{"formula": "Pb2SeSO6", "sg": "Pm", "case": "(010)-plane biaxial strain: -1%", "xc": "PBEsol", "E_strain [meV per atom]": 1.151, "⟨σ∥⟩ (tension positive) [GPa]": -1.142}